At the DFT-HSE06 level, a (100)-oriented surface of tetragonal W-Co-Ni compound WCoNi$_2$ [I4/mmm, No. 139] (7.0 Å slab) (remark: doubtful: it includes the strain energy of another functional's geometry) shows a γ$_{surf}$ of 3.04 J/m².
At the r²SCAN+D4 level, a (11$\bar{2}$0)-oriented surface of rhombohedral BeHgS$_2$ (beryllium mercury sulfide) [R3m, No. 160] (7.5 Å slab) shows a γ$_{surf}$ of 0.25 J/m².